Computed values

adsorbate-free Cu(100) surface, ordered monolayer of the thiol C11H24OS (R-SH → RS* + ½ H2, R = 11-hydroxyundecyl), 3.94 × 10¹⁴ molecules/cm², 1 per cell
functional: rev-vdW-DF2
remark: this kind of calculation missed its lab check; without the metal adatoms that real thiolates bind; such tilts were far too large
tilt of the tails from the surface normal: 49 degrees

α-gallium mononitride, H_i, charge 0, spin 1/2, about C3v symmetry, nucleus: Ga with 4 N at 1.95 to 1.98 Å and 1 H at 2.05 Å, 2.05 Å from the atom with the most spin, mean of 3 alike
functional: r2SCAN on HSE06 geometries
remark: this charge is never the stable one; the isotropic part lacks core polarization; in a test radical the isotropic part was over 25% off the all-electron value
isotropic ⁶⁹Ga hyperfine coupling a: -82.9 MHz
axial ⁶⁹Ga hyperfine coupling b (A∥ = a + 2b): 3.31 MHz

amorphous InGaZnO4 (a-InGaZnO4), O atom (bonded to 1 In, 2 Ga and 1 Zn at 1.86 to 2.17 Å), defect-free, melt-quenched sample 8
functional: r²SCAN
remark: such values missed their lab check; a learned potential made the glass
quadrupole coupling C_Q of ¹⁷O: 2.71 MHz
field-gradient asymmetry η: 0.59

4H-carborundum (P6_3mc, hexagonal), Nb_Si, 4H, Si(k) site, q = +1
functional: HSE06
remark: from a small supercell, whose images affect the defect strongly
on-site force constant of Nb (softest direction): 26.1 eV/Å²
on-site force constant of Nb (intermediate direction): 32.2 eV/Å²
on-site force constant of Nb (stiffest direction): 32.2 eV/Å²

NiCp2 adsorbed on bare Si(100), with buckled dimers (p(2×2)), adsorbed as the whole molecule, 0.85 per square nanometre
functional: rev-vdW-DF2//r2SCAN+rVV10
remark: the same calculation in r2SCAN+rVV10 missed its lab check; partly dissociated, with a bond stretched by over 18%
adsorption energy (negative if bound): -2.66 eV

β-yttrium trialuminide (R-3m, rhombohedral), DFT-r2SCAN optimised crystal structure
functional: HSE06
ballistic conductance per area (across the (0001) plane): 0.398 ×10¹⁵ S/m²
ballistic conductance per area (across the (10-10) plane): 0.370 ×10¹⁵ S/m²
ballistic conductance per area (across the (11-20) plane): 0.376 ×10¹⁵ S/m²
ballistic conductance per area (across the (10-11) plane): 0.378 ×10¹⁵ S/m²

F-covered monoclinic HfO2(-111), 18.3 F atoms/nm², ligand transfer F* + SiHCl(CH3)2 → Cl* + SiHF(CH3)2, which hands Cl to a top Hf atom (originally bonded to 5 F and 3 O), 1.31 nm² slab cell
functional: rev-vdW-DF2//r2SCAN+rVV10
remark: r2SCAN+rVV10 missed its lab check on barriers; a lower path may exist; the starting site has a lower form; the surface is metastable, as it has a lower form
activation barrier (from the adsorbed state): 1.60 eV
transition-state energy (relative to the separated reactants): 1.07 eV
reverse barrier (from the adsorbed products): 0.40 eV

ZrB2 (zirconium boride) (P6/mmm, hexagonal), structure type AlB2, shear plane (11-22), shear direction [-1-123], other σij = 0
functional: RPBE
remark: the same calculation in r2SCAN missed its lab check
ideal shear strength (first peak of the true stress): 38.6 GPa

CH2C_ads on rhodium (211)
functional: rev-vdW-DF2
shortest bond from adsorbate C to surface Rh: 2.00 Å
C-C bond length within the adsorbate: 1.44 Å
longest C-H bond length within the adsorbate: 1.12 Å

NH3 on the Si/Ti-terminated C54 TiSi2(131) surface (a < b < c setting)
functional: rev-vdW-DF2
shortest bond from adsorbate N to surface Ti: 2.23 Å
N-H bond length within the adsorbate: 1.02 Å

CuAuSn (I4/mmm, tetragonal), single-crystalline, specularity parameter p = 0, average over crystal orientations
functional: r2SCAN + a Boltzmann size-effect model
remark: not checked against measurements; its bulk resistivity comes from a calculation that missed its lab check
square-wire resistivity at 295 K (5 nm wide): 34.7 μΩ cm
square-wire resistivity at 295 K (10 nm wide): 22.8 μΩ cm
square-wire resistivity at 295 K (20 nm wide): 16.8 μΩ cm
square-wire resistivity at 295 K (50 nm wide): 13.4 μΩ cm

(0001) face of ruthenium with 25% of its hcp hollows filled by oxygen in a 2×2 superstructure, reacted BH3 (split into BH2 (on O and Ru) and H (on Ru)), coverage = 0.99/nm2
functional: r2SCAN on r2SCAN+rVV10 geometries
remark: other products may be lower
work function with the adsorbate: 5.40 eV

AlSb (aluminium antimonide) (F-43m, cubic), coherent twin interface on the (111) plane, rotation twin, p = 10×10²⁰ cm⁻³
functional: HSE06 on r2SCAN geometries
remark: not checked against measurements; the cell has little or no gap
fault energy: 11.1 mJ/m²

a-InGaZnO (In:Ga:Zn = 1:3:6), O atom (bonded to 1 Ga and 2 Zn; 3.12 Å from the defect) at an O vacancy (charge 0; the missing O was bonded to 2 Ga and 2 Zn; nearest metals Ga at 1.4 Å, Ga at 1.6 Å, Zn at 2.1 Å, Zn at 2.5 Å and Zn at 3.3 Å)
functional: r²SCAN
remark: not checked against measurements; a learned potential made the glass; with the core hole its sign may differ
initial-state O 1s binding-energy shift (relative to its element's mean in the defect-free film): -0.39 eV
initial-state O 1s binding-energy shift (relative to the same atom without the defect): 0.08 eV

monoclinic ZrO2 (P21/c), Cl on O's site next to interstitial O, charge -1, on the O site with 3 Zr at 2.05 to 2.16 Å, atom: Zr with 6 O at 2.07 to 2.19 Å and 1 Cl at 2.49 Å, 2.3 Å from the defect
functional: r²SCAN
Bader charge of Zr (ground state): 2.60 e
change in the Bader charge of Zr (from the perfect crystal): -0.06 e

Me2S adsorbed on hydroxylated α-Al2O3(0001), with 15.3 bridging OH per nm², coverage 0.73 per nm², intact
functional: r2SCAN+rVV10
net Bader charge on the adsorbate: 0.03 e
vacuum level shift on adsorption: 0.01 eV

calcium- and silicon-codoped wurtzite AlN, with 16.7% and 16.7% of cation sites occupied, respectively, (0001) film, in-plane biaxial strain -1%, a single quasi-random Al32Ca8Si8N48 configuration
functional: r2SCAN+rVV10
effective coordination number of Al: 3.8
mean bond length of Al: 1.885 Å
effective coordination number of Ca: 4.0
mean bond length of Ca: 2.244 Å
effective coordination number of Si: 3.8
mean bond length of Si: 1.766 Å

atomic O adsorbed on amorphous SiO2 with 4.1 OH per nm², coverage 0.69 per nm²
functional: r2SCAN+rVV10
remark: distant slab atoms move, so it may depend on the cell's size; one small patch, and a learned potential made the glass; the surface is metastable, as it has a lower form; a bond of the surface opens
deformation energy of the surface: 3.34 eV
interaction energy of the deformed adsorbate and surface: -5.19 eV
nonlocal dispersion term of the adsorption energy: -0.08 eV
zero-point energy change on adsorption: 0.10 eV
highest harmonic wavenumber of the adsorbate: 992 cm-1

D024 TiPt3 (P63/mmc)
functional: r²SCAN
lattice constant a: 5.550 Å
lattice constant c: 9.041 Å
measured: a = 5.52, c = 9.029 Å (D0_24, Ni3Ti type)

2H-aluminium nitride, W_Al
functional: r2SCAN with HSE06 band edges
remark: spin-orbit coupling matters here, and is left out; less sure for a partly filled d or f shell; the host's gap may be too narrow
transition level above valence band (+2/+1): 2.33 eV
transition level below conduction band (+2/+1): 3.27 eV
transition level above valence band (+1/0): 4.18 eV
transition level below conduction band (+1/0): 1.41 eV
transition level above valence band (0/-1): 4.70 eV
transition level below conduction band (0/-1): 0.90 eV

88° (-3 -4 1)/(1 2 -1) asymmetric grain boundary in FeB-type TiSi
functional: RPBE
remark: not checked against measurements
grain boundary energy: 1.19 J/m²

Mo (molybdenum) (Im-3m, cubic), freestanding (110) thin film (t = 0.67 nm), 3 atomic layers thick, top surface covered by an ordered chlorine overlayer at 7.1 atoms nm⁻²
functional: PBEsol on rescaled r2SCAN geometries
remark: not checked against measurements; the adsorbed atoms are so close that they probably repel and overlap
adsorption energy per Cl atom (against ½ Cl2, negative if bound, without zero-point energy): -2.80 eV

V_Si near the fully strained Si0.75Ge0.25/Si(001) heterointerface, 0.7 Å into the Si0.75Ge0.25 from interface 1, at a site bonded to 1 Ge + 3 Si, Fermi level at the VBM of Si0.75Ge0.25, against Si
functional: r²SCAN
remark: one site in one model; not checked against measurements
formation energy (charge +2): 4.11 eV
formation energy (charge +1): 3.85 eV
formation energy (charge 0): 3.64 eV
formation energy (charge -1): 3.90 eV
formation energy (charge -2): 4.36 eV

single Ta atom on free-standing ML 1H-MoS2 with an in-plane S divacancy, both vacancies in the top face at adjacent sites
functional: HSE06+rVV10 on r2SCAN+rVV10 geometries
remark: the same calculation in r2SCAN+rVV10 missed its lab check; a lower state that displaces an atom of the sheet isn't counted
binding energy (at its deepest site, against the free atom, positive if bound): 7.30 eV
energy relative to an adatom on the pristine sheet (at its deepest site): -4.38 eV